Calculated properties

Crystal & System & Functional & Remark & Interlayer spacing between cation layers 1 and 2 (numbered from the surface, averaged over both faces) [Å] & Interlayer spacing between cation layers 2 and 3 (numbered from the surface, averaged over both faces) [Å] \\
\hline
freestanding (101)-oriented rutile GeO2 (P42/mnm) film 4 cation layers thick & uncovered surfaces & r2SCAN+rVV10 & not checked against measurements & 2.399 & 2.427 \\